When wurtzite Al0.67Sc0.33N with 16.7% B on the cation sublattice ((0001) film at -3% biaxial strain, one quasi-random Al24Sc16B8N48 cell) is calculated with r2SCAN+rVV10 (remark: this method missed its lab check), the electromechanical coupling kt² is 4.9 %.

When gaseous VMe4 (name: tetramethylvanadium) is calculated with binary-encounter-Bethe (BEB) theory on Hartree-Fock orbitals with an ωB97M-V threshold (remark: not checked against measurements; Hartree-Fock's electronic state may differ from DFT's), the total electron-impact ionization cross section at 50 eV is 15.0 Å², the total electron-impact ionization cross section at 70 eV is 15.8 Å², the total electron-impact ionization cross section at 100 eV is 15.4 Å², the total electron-impact ionization cross section at 200 eV is 12.3 Å², the total electron-impact ionization cross section at 500 eV is 7.24 Å² and the total electron-impact ionization cross section at 1000 eV is 4.40 Å².

We ran r2SCAN+rVV10 on the reaction O-Hf(NEtMe)3* + H → O-Hf(NEtMe)2* + HNEtMe (ligand's removal by a hydrogen atom; following O-H* + Hf(NEtMe)4 → O-Hf(NEtMe)3* + HNEtMe; the grafted Hf is bonded to one O and one OH of the surface) on α-cristobalite SiO2(101) surface with a single-silanol density of 4.9 nm⁻² (1.63 nm² cell) and found that its zero-point correction to the reaction energy (from the separated reactants to the separated products) is 0.29 eV.

We ran DD-r2SCAN on a Zn interstitial defect in diamond cubic Si (No. 227) (net spin 0 μB at charge +2 and 1 μB at charge +1) (remark: such values missed their lab check) and found that its relaxation energy (charge +2, from the geometry of charge +1) is 0.01 eV, its Huang Rhys factor (charge +2, from the geometry of charge +1) is 0.33, its effective phonon energy (charge +2, along the +2/+1 configuration coordinate) is 34 meV, its relaxation energy (charge +1, from the geometry of charge +2) is 0.01 eV, its Huang Rhys factor (charge +1, from the geometry of charge +2) is 0.33 and its effective phonon energy (charge +1, along the +2/+1 configuration coordinate) is 34 meV.

We ran RPBE on Si dangling bond with two Si and one O back bonds near the interface of Si(001) with a HfO2/SiO2 stack (0.6 Å into the Si from interface 1, the upper (001) face of Si against SiO2, total charge 0, reaction: Si• + H2O → Si-OH + H) (remark: one path at one site in one model; the released atom ends up bonded, not free; an end point may not be fully relaxed; not checked against measurements) and found that its energy of the initial state relative to the neutral dangling bond alone and H2O in the gas is -0.98 eV, its energy of the transition state relative to the neutral dangling bond alone and H2O in the gas is 0.99 eV and its energy of the final state relative to the neutral dangling bond alone and H2O in the gas is 0.40 eV.

We ran PBEsol on r2SCAN geometries on the model's 36 O atoms bonded to four Hf in the amorphous HfO2 in a stack of non-crystalline HfO2 confined between the (001) faces of two TaN electrodes (remark: atoms' shifts narrowly missed their lab check; one small model of the interface; the shift's zero is unsure by a few tenths of an eV) and found that its mean initial-state O 1s binding-energy shift (relative to the mean line 3 to 5.5 Å from the metal in the amorphous HfO2) is 0.18 eV, its lowest initial-state O 1s binding-energy shift (relative to the mean line 3 to 5.5 Å from the metal in the amorphous HfO2) is -0.25 eV and its highest initial-state O 1s binding-energy shift (relative to the mean line 3 to 5.5 Å from the metal in the amorphous HfO2) is 0.62 eV.

We ran HSE06 on Os at the Al position in alpha-Al2O3 (net spin 2 μB at charge +3 and 3 μB at charge +2) and found that its transition level above valence band (+3/+2) is 0.14 eV and its transition level below conduction band (+3/+2) is 7.97 eV.

When atomic hydrogen adsorbed on the (111) surface of Cu (No. 225) (unreconstructed, with the B step (close-packed, with a triangular microfacet), on the vicinal (332) surface with terraces 11.7 Å wide, one H per 7.6 Å of step, with H at the step, in an fcc hollow, bonded to 2 Cu of the step's edge and 1 Cu of the terrace) is calculated with r2SCAN+rVV10 on rescaled PBEsol geometries (remark: not checked against measurements; sensitive to the k-mesh), the energy relative to its best terrace site is -0.09 eV.

When HfRuP (P-62m) (r2SCAN structure) is calculated with PBEsol, the mean Fermi velocity is 2.85 ×10⁵ m/s.

When a Sn–vacancy defect pair (Sn_In–Va_O) in InGaZnO4 (No. 10) (with its cations ordered, on the In site with 6 O neighbours at a mean 2.19 Å and the O site with 1 Ga + 3 In neighbours at a mean 2.15 Å, net spin 0 μB at charge +3 and 1 μB at charge +2, in a metastable form at charge +2) is calculated with DD-r2SCAN (remark: one charge is never the lowest (negative U); the pair isn't bound at some charges), the transition level above valence band (+3/+2) is 3.04 eV and the transition level below conduction band (+3/+2) is 1.04 eV.

When an O atom (bonded to 4 In; 3.49 Å from the defect) at interstitial H (charge -1; as H on metal; nearest metals In at 1.8 Å, In at 2.1 Å, In at 3.1 Å, In at 3.5 Å and In at 3.7 Å) in non-crystalline In-Ga oxide of metal composition In:Ga = 3:1 is calculated with HSE06 on r2SCAN geometries (remark: such values missed their lab check; a learned potential made the glass; usually not the lowest form at this charge), the quadrupole coupling C_Q of ¹⁷O is 1.65 MHz.

When wurtzite AlN with 8.33% Y on the cation sublattice (stress-free, one quasi-random Al44Y4N48 cell) is calculated with LDA, the longitudinal sound speed along c at open circuit is 9.91 km/s.

When an H atom (of a hydroxyl; nearest O at 0.978 and 1.93 Å; its O has Ga at 2.09 Å (which has 5 O), In at 2.22 Å (6 O), Ga at 2.30 Å (5 O)) at interstitial H (charge -1; as a hydroxyl; nearest metals Ga at 2.5 Å, In at 2.6 Å, Ga at 2.6 Å, In at 2.8 Å and Ga at 2.9 Å) in amorphous In-Ga oxide (In:Ga = 1:2) is calculated with LAK on r2SCAN geometries (remark: such values missed their lab check, which had only other elements; a learned potential made the glass; metals trap two of the electrons, and in HSE06 such forms are almost never as stable as charge +1; includes a lasting rearrangement of the glass), the quadrupole coupling C_Q of ²H is 0.254 MHz and the field-gradient asymmetry η is 0.08.

When O on Se's site in monoclinic As2Se3 (P21/c) (on the 4e site with 2 As neighbours at a mean 2.41 Å) is calculated with r2SCAN+rVV10 with HSE06 band edges (remark: a lower state may be missing; a charge may not be stable; a further charge may be stable), the highest stable charge is 0.00 e.

We ran r2SCAN + Boltzmann transport on fcc Ir(100) with 4.2 O atoms per nm², deposited at random and annealed (mean of 2 samples, 118 Å² surface cell) (remark: this method missed its lab check) and found that its diffuseness 1 - p of electron scattering (share of drift momentum lost, 0 if specular) is 0.691 and its added resistivity times thickness per surface of a thick film is 5.12 μΩ cm nm.

We ran HSE06 (relaxed in HSE06) on N on O's site in amorphous In-Ga-Zn oxide (In:Ga:Zn = 4:1:1) (at an O site originally bonded to Ga at 1.98 Å, In at 2.11 Å, In at 2.23 Å, In at 2.43 Å) (remark: a learned potential made the glass; not checked against measurements, and a related check on crystals missed; one site in one model) and found that its transition level below conduction band (+1/0) is 0.56 eV, its transition level below conduction band (0/-1) is 0.74 eV, its transition level above valence band (+1/-1) is 1.78 eV, its transition level above valence band (+1/0) is 1.87 eV and its transition level above valence band (0/-1) is 1.69 eV.

When an inhibitor layer of 1,3-diisopropylimidazol-2-ylidene (bound by IiPr → C9H15N2* + ½ H2) on bare (110) face of molybdenum (1.54 nm² cell) is calculated with optB88-vdW//r2SCAN+rVV10 (remark: r2SCAN+rVV10 missed its lab check on layers' densities and losses), the reaction energy per added molecule (from 0 to 0.7 per nm²) is -3.27 eV, the reaction energy per added molecule (from 0.7 to 1.3 per nm²) is -2.97 eV and the reaction energy per added molecule (from 1.3 to 2 per nm²) is -1.60 eV.

When the gas-phase reaction Ir(hfac)(CO)2 → Ir(CO)2 + hfac (hfac: hexafluoroacetylacetonato) is calculated with ωB97M(2)//PBE0-D3(BJ) (remark: not checked against measurements; spin-orbit coupling is treated only roughly), the bond dissociation enthalpy at 298 K is 472.2 kJ/mol.

We ran r²SCAN on the Σ3 (55-1)/(117) asymmetric tilt grain boundary about [1-10] in IrAl (CsCl structure) (remark: not checked against measurements; a lower structure may exist) and found that its work of separation to the crystal's plain, relaxed faces is 3.80 J/m².

We ran ωB97M-V//PBE0-D3(BJ) on the gas-phase reaction SiH3(NSi2H6) + H2O → SiH3(OH) + disilazane (NSi2H6: disilylamido) (remark: not checked against measurements) and found that its reaction enthalpy at 298 K is -23.8 kJ/mol, its Gibbs energy of reaction at 298 K and 1 bar is -31 kJ/mol, its Gibbs energy of reaction at 500 K and 1 bar is -35 kJ/mol and its Gibbs energy of reaction at 700 K and 1 bar is -40 kJ/mol.

When solid Fe(C5H4SiMe3)2 (C5H4SiMe3 has SMILES C[Si](C)(C)c1cc[cH-]c1) (molecular crystal, space group P21/c, 2 formula units per primitive cell) is calculated with rev-vdW-DF2, the density is 1.345 g/cm³ and the lattice constant along the unique axis is 7.980 Å.

We ran rev-vdW-DF2 on cyclo[CH2CH2CH2CH2CHCH] adsorbed on Pt(111) and found that its zero-point energy change on adsorption is 0.02 eV, its net Bader charge on the adsorbate is 0.13 e, its work function change on adsorption (one adsorbate per 1.29 nm²) is -0.81 eV and its highest harmonic wavenumber of the adsorbate is 2994 cm-1.

When CO on the Si-terminated (111) surface of C54-phase TiSi2 is calculated with detailed balance with unit sticking on optB88-vdW//rev-vdW-DF2 (remark: the same calculation in rev-vdW-DF2 missed its lab check on binding energies), the log10 of the desorption rate constant in s⁻¹ (200 °C) is 2.8, the log10 of the desorption rate constant in s⁻¹ (300 °C) is 5.0 and the log10 of the desorption rate constant in s⁻¹ (400 °C) is 6.6.

When an isolated pair of neutral Be and Ar atoms (lowest electronic state found, relative to the separate atoms) is calculated with scalar-relativistic MP2 (remark: not checked against measurements), the interaction energy (3.5 Å apart) is 0.013 eV.

When diffusion of interstitial Ni along the Σ3(112)[1-10] symmetric tilt grain boundary of NiAl with the CsCl structure is calculated with RPBE (remark: not checked against measurements), the migration barrier (along [1-10]) is 0.07 eV, the migration barrier (along [11-1]) is 0.82 eV, the migration barrier in the easiest direction minus the bulk's is -0.11 eV and the migration barrier in the easiest direction minus the bulk's, plus the segregation energy is -1.17 eV.

We ran ωB97M(2) with measured sublimation enthalpies and rev-vdW-DF2's formation energy of the solid on the reaction Co(iPr-dad)2(g) + 2 SiHCl3(g) → CoSi(s) + SiCl4(g) + 4 CH3CHCH2(g) + 4 HCN(g) + 2 H2(g) + 2 HCl(g) (iPr-dad: 1,4-diisopropyl-1,4-diazabutadiene) (remark: the same calculation in ωB97M-V missed its lab check) and found that its reaction enthalpy at 298 K is 6.88 eV.

When the reaction Ru(EtCp)2 → C14H17Ru* + H* (by C-H scission; Ru(EtCp)2 = bis(ethylcyclopentadienyl)ruthenium) at a full inhibitor layer of pyridine (bound by pyridine → pyridine*; 2.5 per nm²), less one molecule per cell, on bare (0001) face of ruthenium (1.57 nm² cell) is calculated with rev-vdW-DF2//r2SCAN+rVV10 (remark: not checked against measurements), the transition-state energy (relative to the separated reactants) is 0.28 eV, the activation barrier (from the adsorbed state) is 1.34 eV, the shift of the transition-state energy by the inhibitor (inhibited less uninhibited surface, each at its best site) is 2.12 eV and the reaction energy (from the separated reactants to the adsorbed products) is -0.12 eV.

We ran LC-ωPBE-D3(BJ)/SMD//B3LYP-D4 on the aqueous-phase oxidation of the germanium–silicon bond in GeH2(SiH3)-SiH3 (a model cluster for SiGe) using H2O2 as the oxidant along with HF (3 further explicit waters, etchant at 1 mol/L, its parts already together, one-step oxidation) (remark: this method missed its lab check; ωB97M-V's barriers for Ge and SiGe are far above those from measured etch rates) and found that its Gibbs energy barrier at 25 °C (largest rise from the reactants or any minimum reached first) is 134.4 kJ/mol and its log10 of the Eyring rate per bond in s⁻¹ (25 °C, 1 mol/L of preassociated etchant) is -10.8.

We ran r2SCAN+rVV10 on pseudomorphic Re on Ti(0001) (2 monolayers) (remark: the slab's magnetism may be an artefact) and found that its work function is 4.91 eV, its shortest distance from the first layer to substrate Ti is 2.65 Å, its magnitude of the top layer's Hirshfeld spin moment per atom is 0.00 μB and its top layer's d-band centre relative to the Fermi level is -0.48 eV.

When interstitial La in organosilicate glass (SiCOH) with a CH3/Si ratio of 2/3 (charge +1, Fermi level at mid-gap, mean over cells' lowest sites) is calculated with r2SCAN+rVV10 on r2SCAN geometries (remark: not checked against measurements; the glass is a bond-switching model), the solution energy (against bulk La) is -1.15 eV and the solution energy (against a free La atom) is -5.37 eV.

We ran r2SCAN + a Boltzmann size-effect model on B19 AuCd (Pmma) ((100) top surface, current along [010], single crystal with fully diffuse surfaces) (remark: not checked against measurements; its bulk resistivity comes from a calculation that missed its lab check) and found that its square-wire resistivity at 295 K (5 nm wide) is 26.0 μΩ cm, its square-wire resistivity at 295 K (10 nm wide) is 17.1 μΩ cm and its square-wire resistivity at 295 K (20 nm wide) is 12.5 μΩ cm.

We ran r²SCAN on a Zn atom (bonded to 4 O; 3.36 Å from the defect) at an O vacancy (charge +2; the missing O was bonded to 2 In and 2 Zn; nearest metals Zn at 2.0 Å, Zn at 2.4 Å, In at 2.4 Å, In at 2.7 Å and Zn at 3.0 Å) in In-Ga-Zn oxide (amorphous, 5:1:6 metal atomic ratio) (remark: not checked against measurements; a learned potential made the glass; without the cell's charged background, about 0.2 eV higher per unit of positive charge; with the core hole its sign may differ) and found that its initial-state Zn 1s binding-energy shift (relative to its element's mean in the defect-free film) is 0.26 eV and its initial-state Zn 1s binding-energy shift (relative to the same atom without the defect) is 0.34 eV.